Calculated properties

## reaction Al(CH3CH(CH2)CH3)2(EtCp)* → Al(CH3CH(CH2)CH3)2* + (EtCp)* on Al/Co-terminated CoAl(110)
RPBE//rev-vdW-DF2 results
ETS relative to the gas-phase reactant: -0.14 eV

## a-SiO2 surface model carrying 1.4 free OH per square nanometre, one impact of a neutral 25 eV H atom, incident along the normal, aimed at a point 0.1 Å from the highest Si atom, on a line that passes 1.28 Å from O at the top and 1.96 Å from H 0.1 Å above the top, slab at 0 K
r²SCAN molecular dynamics results
remark: the pseudopotentials make the closest collision's repulsion too low; one trajectory, not a mean; a learned potential made the glass
max. recoil KE of any H slab atom: 0.07 eV

## gaseous Si(NMe2)(OMe), name: (dimethylamido)(methoxo)silicon
PBE0-D3(BJ)//ωB97X-D3(BJ) results
remark: not checked against measurements
vertical IP: 8.44 eV
adiabatic ionization potential: 7.91 eV

## gaseous InMe2(CH2tBu), name: dimethyl(neopentyl)indium
binary-encounter-Bethe (BEB) theory on Hartree-Fock orbitals with an ωB97M-V threshold results
remark: not checked against measurements
maximum total ionisation cross section by electron impact: 23.5 Å²
electron energy at the peak of the ionisation cross section: 74 eV

## uncovered (-111) face of HfO2 in the monoclinic phase, one impact of a neutral 5 eV O atom, incident along the normal, on a line that passes 0.80 Å from O 1.2 Å below the top and 1.59 Å from Hf 1.2 Å below the top, slab at 0 K
PBEsol on r²SCAN geometries results
remark: not checked against measurements; one trajectory, not a mean
lasting energy change (of the relaxed slab holding the O and whatever left it, at rest, over the untouched slab and the free projectile): -3.09 eV

## Cl_i in amorphous In2O3, at a site where it rests at charge -1 as a chloride ion, with Cl bonded to In at 2.46 Å, In at 2.83 Å, Fermi level at the conduction band minimum, against ½Cl2
HISS results
remark: a learned potential made the glass; not checked against measurements; one site in one model; includes a lasting rearrangement of the glass
formation energy at charge -1: -1.63 eV

## the gas-phase dissociative ionization e⁻ + Hf(NMe2)2(OiPr) → Hf(NMe2)2⁺ + OiPr + 2 e⁻
r²SCAN-D4//ωB97X-D3(BJ) results
remark: not checked against measurements
thermochemical reaction threshold ΔE(0 K): 10.68 eV

## clean Cu2O(111), ordered monolayer of the phosphonic acid C7H9O3P (R-PO(OH)2 → RPO3H* + H*, R = benzyl, H* on a surface anion)
r²SCAN+rVV10 on rev-vdW-DF2 geometries results
remark: this kind of calculation missed its lab check; a non-stoichiometric surface may be more stable; at one density or more, not every molecule is bonded to the surface; at one density or more, protons moved, so the layer isn't quite the equation's product; at one density or more, includes a rearrangement of the surface
energetically most favourable coverage on a per-molecule basis, of 3.23 and 4.84: 3.23 molecules/nm²

## InH⁻ formation through loss of neutral NH2 in DEA to gaseous InH(NH2)
PBE0-D3(BJ)//ωB97X-D3(BJ) results
remark: not checked against measurements
thermochemical reaction threshold ΔE(0 K): 1.27 eV

## intralayer W interstitial in freestanding monolayer 2H-WS2 under 2% biaxial compressive strain
r²SCAN+rVV10 results
remark: the same atoms are lower as another defect; not checked against measurements
neutral defect formation energy referenced to bcc W: 6.42 eV
formation energy at q = 0 under tungsten-rich conditions: 6.42 eV
formation energy at q = 0 under sulfur-rich conditions: 8.92 eV

## bare Ru(0001) slab, AlCl3 adsorbed, 1.01 nm² cell
transition-state theory on r²SCAN+rVV10 results
Arrhenius Ea for molecular desorption at 250 °C: 2.54 eV
log10 of the desorption prefactor of the molecularly adsorbed species in s⁻¹ at 250 °C: 16.5
log10 of the molecular desorption rate constant in s⁻¹ at 150 °C: -13.8
log10 of the molecular desorption rate constant in s⁻¹ at 250 °C: -8.0
log10 of the molecular desorption rate constant in s⁻¹ at 350 °C: -4.1
log10 of the molecular desorption rate constant in s⁻¹ at 450 °C: -1.3

## TiN (Fm-3m), He trapped at a vacancy of N, He next to 3 Ti and 3 N
RPBE on rescaled r²SCAN geometries results
remark: not checked against measurements
interstitial He–vacancy binding energy without zero-point correction (positive = attractive): 1.55 eV
energy released when the vacancy captures an interstitial He atom (positive if exothermic, with r²SCAN zero-point correction): 1.61 eV

## thermal ALD of RuAl on Al-terminated RuAl(100) from Ru(acac)2(CO)2, then Al(CH3)2Cl, then H2, doses: 10 Pa for 2 s then 100 Pa for 10 s then 100 Pa for 10 s, with 5 s purges, acac: acetylacetonate
a mean-field microkinetic model on optB88-vdW//rev-vdW-DF2 (worse than guessing on published processes) results
remark: this model missed its lab check; the model has no sink for the precursor's carbon, so any that stays limits growth; saturation is unsure, as dense layers rebuild the surface; no growth of RuAl, with solid C favoured; that may be false, as this functional puts deposition too far uphill
net Al atom uptake per ALD cycle at 100 °C: 0.00 atoms/nm²
net Ru atom uptake per ALD cycle at 100 °C: 0.00 atoms/nm²

## antipolar orthorhombic (Pbca) HfO2 with Sm on 6.25% of the cation sites and compensating vacancies on 1.56% of the O sites, stress-free, one quasi-random Hf30Sm2O63 cell
HSE06 on r²SCAN+rVV10 geometries results
remark: not checked against measurements; 4f levels left out
calculated Eg (counting any defect levels): 5.61 eV

## (OH + H)/Ge(100)-(2×1) with one pair on every dimer and all pairs oriented alike along the row, band of the antisymmetric C-H stretch of CH3 bonded to N (the 2nd highest in wavenumber of 3 such; one mode per cell) at the reacting site after the step O-H* + Hf(NEtMe)4 → O-Hf(NEtMe)3* + HNEtMe, 1.3 nm² cell
PBEsol results
remark: the product may have lower forms
⟨d⟩ of the stretching bonds: 1.107 Å

## gaseous Fe(CO)3(OH2)⁺, quartet, cation of: aquatricarbonyliron
ωB97X-D3(BJ) results
remark: a ground state's spin is unsure
shortest center-to-ligand Fe-C distance: 2.006 Å
longest center-to-ligand Fe–C distance: 2.019 Å
central atom–ligand distance d(Fe–O): 2.098 Å
smallest C–Fe–C bond angle: 109 degrees
widest angle at iron between two Fe–C bonds: 110 degrees
minimum bond angle θ(C–Fe–O): 107 degrees

## Ca and Si co-doped wurtzite GaN (16.7% and 16.7% of cation sites, respectively), stress-free, one quasi-random Ga32Ca8Si8N48 cell
r²SCAN+rVV10 results
average Born effective charge of N perpendicular to the c axis: -2.68 e
mean Z*33 of N (3 ∥ c): -2.76 e

## non-crystalline Al2SiO5, one H2O molecule, at one cell's bottleneck, in a ring of 4 Al, 2 Si and 6 O atoms, centred 1.54 Å from the nearest atom of the undisturbed glass, closest contact H to O 1.48 Å
PBE0-D3(BJ) on r²SCAN+rVV10 geometries results
remark: not checked against measurements; a learned potential made the glass; bonds of the glass change; for the intact gas, which may also react with the glass; a lower path may be missing
overall permeation barrier along the optimal minimum-energy path (MEP) through the glass, referenced to the isolated gas species: 0.57 eV
activation energy for diffusion, from the most stable site to the top of the easiest path through the glass: 1.96 eV

## gas-phase reaction As(nPr)3 → AsH(nPr)2 + propene
transition-state theory on ωB97M(2)//PBE0-D3(BJ) results
remark: not checked against measurements
log10[k∞(200 °C)/s⁻¹]: -17.1
log10[k∞(300 °C)/s⁻¹]: -11.6
log10[k∞(400 °C)/s⁻¹]: -7.8

## solid Ru(C12H13)(C5Me5) (C12H13 has SMILES CC1(C)C=CC=C2C=CC=C[C-]21), molecular crystal, space group P21/c, 4 formula units per primitive cell
PBE0-D4//rev-vdW-DF2 results
remark: the same calculation in rev-vdW-DF2 missed its lab check on differences between like compounds
static sublimation energy without vibrational contributions: 97.8 kJ/mol
ΔH_subl at 298 K (est., static energy less 2RT): 92.8 kJ/mol
D4 dispersion correction to the static sublimation energy: 118.8 kJ/mol

## the gas-phase reaction RhCl(CO)2 + H2 → RhH(CO)2 + HCl
CCSD(T)//PBE0-D3(BJ) results
remark: not checked against measurements; the saddle lies below the separated products; a lower saddle may have been missed; oxidative addition wasn't searched
apparent enthalpy barrier of the single step at 298 K, relative to infinitely separated reactants: 28.8 kJ/mol

## diamond cubic Si (Fd-3m), interstitial N next to interstitial N, charge 0, C2h symmetry, local vibrational mode: the 2nd highest of 8, shared by the defect's N and N
r2SCAN results
harmonic isotopic shift on replacing both ¹⁴N atoms of the defect with ¹⁵N: -26.7 1/cm

## Ge-doped monoclinic Hf0.5Zr0.5O2 (P21/c) with 6.25% of cation sites substituted, clamped to the polar phase's (111) plane at -1% biaxial strain, in its own lowest orientation, one quasi-random Hf15Zr15Ge2O64 cell
LDA results
remark: not checked against measurements; the monoclinic phase is strongly distorted
shortest pseudocubic lattice parameter: 4.998 Å
intermediate pseudocubic lattice parameter: 5.106 Å
largest of the three pseudocubic cell lengths: 5.306 Å

## ion-pair production in the gas phase (e + AlCl(OH) → AlCl⁺ + OH⁻ + e)
CCSD(T)//ωB97X-D3(BJ) results
remark: not checked against measurements
thermochemical reaction threshold ΔE(0 K): 10.87 eV

## Σ73 (981)[-111] symmetric tilt grain boundary in bcc Mo
RPBE results
remark: the same calculation in r2SCAN missed its lab check
EGB: 1.342 J/m²

## low-density amorphous InGaZnO4 (5.24 g/cm³), Ga atom (bonded to 5 O; 3.62 Å from the defect) at an O vacancy holding one H (charge -1; as H on metal; the missing O was bonded to 1 Ga and 2 Zn; nearest metals Zn at 1.6 Å, Ga at 1.7 Å, Zn at 2.1 Å, Zn at 2.8 Å and Zn at 3.7 Å)
r2SCAN results
remark: not checked against measurements; a learned potential made the glass; it may ionize in a larger cell; metals trap two of the electrons, and in HSE06 such forms are almost never as stable as charge +1; without the cell's charged background, about 0.2 eV higher per unit of positive charge; with the core hole its sign may differ
Ga 1s XPS binding energy shift (initial-state approximation) referenced to the mean of all Ga sites in the defect-free film: -0.56 eV
ΔEB(Ga 1s, initial state) with respect to the same site in the defect-free cell: -0.23 eV

## amorphous Si3N4 with 4.3 NH2 and 4.3 NH per nm², reaction N-H* + Ru(EtCp)(dmpd) → N-Ru(EtCp)* + Hdmpd (Ru(EtCp)(dmpd) = (2,4-dimethylpentadienyl)(ethylcyclopentadienyl)ruthenium) at a full inhibitor layer of butanal (bound by butanal → C4H8O*; 0.9 per nm²), 1.16 nm² cell, gas at 10 Pa
transition-state theory on optB88-vdW//r²SCAN+rVV10 results
remark: not checked against measurements; crowded by its periodic images; from a constrained structure, not a true saddle; its edge-sharing tetrahedra may be unusually reactive; one patch of a glass that a learned potential made; the slab has a lower form; with estimated vibrations
base-10 logarithm of the per-site net rate in s⁻¹ at 150 °C, assuming no competing reactions: -3.8
base-10 logarithm of the per-site net rate in s⁻¹ at 250 °C, assuming no competing reactions: -3.1
base-10 logarithm of the per-site net rate in s⁻¹ at 350 °C, assuming no competing reactions: -2.7

## H interstitial in amorphous In-Ga-Zn-O (In:Ga:Zn = 10:1:1), charge -1, as a hydroxyl whose O is bonded to Zn at 1.97 Å, In at 2.28 Å, In at 2.45 Å, with the next O 1.85 Å from H
r2SCAN results
remark: a learned potential made the glass; this method's wavenumbers just missed their lab check
O-H stretching frequency in the harmonic approximation: 3210 1/cm
interatomic distance of the O–H bond: 0.992 Å
q_Bader(H): 0.60 e

## isolated Mn adatom on the bare GaN(10-10) surface
transition-state theory on PBEsol results
remark: the same calculation in r2SCAN+rVV10 missed its lab check on barriers; a lower route may have been missed; the prefactor is assumed, and may be tenfold off
single-path hopping rate in the second most favorable direction at 25 °C: 3.3e-13 s⁻¹
single-path hopping rate in the second most favorable direction at 100 °C: 5e-08 s⁻¹
single-path hopping rate in the second most favorable direction at 250 °C: 0.043 s⁻¹
single-path hopping rate in the second most favorable direction at 400 °C: 90 s⁻¹

## the product complex of the gas-phase ligand exchange MoO2F2 + Zn(C2H5)2 → MoO2(C2H5)F + Zn(C2H5)F, singlet
PBE0-D3(BJ)//ωB97X-D3(BJ) results
remark: not checked against measurements
enthalpy relative to the separated reactants at 298 K: -87.3 kJ/mol

## gas-phase reaction Cu(hfac)(vtms) → Cu(vtms) + hfac, hfac: hexafluoroacetylacetonato, vtms: vinyltrimethylsilane
PBE0-D3(BJ) results
Cu-O internuclear distance to the outgoing ligand in the undissociated reactant: 1.941 Å
Wiberg-Mayer bond order to the leaving group (total): 0.42
Bader fragment charge of the leaving ligand before dissociation: -0.76 e
electronic dissociation energy to unrelaxed fragments: 544 kJ/mol

## gas-phase reaction Ru(C2H5)Cp(CO) + Si(OH)3(Si(OH)3) → Ru(Si(OH)3)2(C2H5)Cp(CO), second reactant: a molecular model of an oxygen vacancy, which is an Si-Si bond; surface modeled: silica
ωB97M-V//ωB97X-D3(BJ) results
remark: not checked against measurements
enthalpy change of the reaction at 298 K: -168.8 kJ/mol
ΔG of reaction at 100 °C and 1 bar: -84.9 kJ/mol
ΔG of reaction at 200 °C and 1 bar: -62.4 kJ/mol
ΔG of reaction at 300 °C and 1 bar: -40.0 kJ/mol
ΔG of reaction at 400 °C and 1 bar: -17.7 kJ/mol